First-principles data

r2SCAN with HSE06 band edges run on high-pressure clinoenstatite (MgSiO3) (C2/c), P on Si's site finished: unpaired electron count at charge +1 = 0.00, unpaired electron count at charge 0 = 1, unpaired electron count at charge -1 = 0.00